SevenNet-0 (machine-learned potential) run on RbRhS₂ (R3̄m) finished: lowest zone-centre optic mode frequency (negative when imaginary) = 72.44 cm^-1
r2SCAN run on ordered In₁.₅Al₀.₅Se₃ (R3) finished: lowest zone-centre optic mode frequency (negative when imaginary) = 53.71 cm^-1